Crystal & Symmetry & Case & Theory & Result \\
\hline
Sn7CdO8 & P4mm & - & HSE06+D3(BJ) & D(E) averaged from about 0.4 eV below to about 0.4 eV above E_F 0.110 states/eV per atom \\
Zn4AuHf & P6/mmm & neutral gold vacancy (V(Au)), 36 atoms per supercell, pure elements as reference & DFT (r2SCAN) & E_form 1.77 eV \\
Al5Ag4 & P-1 & (100) surface plane, slab thickness = 16.1 Å & DFT (r2SCAN) & average nearest-neighbor distance 2.721 Å; film thickness measured between the outermost atomic centers 15.17 Å; separation of the closest pair of atoms 2.660 Å \\
InAuNi2 & I-4m2 & (100) surface plane, slab thickness = 3.8 Å & DFT (PBEsol) & net magnetic moment μ 0.18 Bohr magnetons per atom \\